DFT results

Crystal & System & Method & Remark & Net spin on the atom (in its Voronoi cell) [electrons] \\
\hline
silicon & zirconium interstitial, charge 0, spin 1, about C3v symmetry, nucleus: Si with 4 Si at 2.31 to 2.47 Å and 1 Zr at 2.53 Å, 2.53 Å from the atom with the most spin, mean of 3 alike & PBEsol on HSE06 geometries & the ground state is unsure; not fully relaxed & 0.050 \\